First-principles data

Calculations on Si diffusion along the coincidence interface of W(110) with N-terminated TiN(111) (lattices matched 14:13 by surface cells, in-plane rotation 0.8°, TiN lattice strained to fit by 0.8% and -2.2%) with RPBE (remark: the same calculation in r2SCAN missed its lab check; an idealized interface) yield an Em of the Si–vacancy complex on W sites, ∥ [-111] of 2.67 eV and an Em of the Si–vacancy complex on W sites, ∥ [1-12] of 2.67 eV.